According to PBEsol, monoclinic Mo2NbTiN4 (space group Cm, monoclinic) has an electronic density of states near the Fermi level (within about 0.2 eV) of 0.448 states/eV per atom.
According to revPBE, orthorhombic Ga4NiPdLa2 (space group Amm2, orthorhombic) has an electronic density of states near the Fermi level (within about 0.2 eV) of 0.685 states/eV per atom.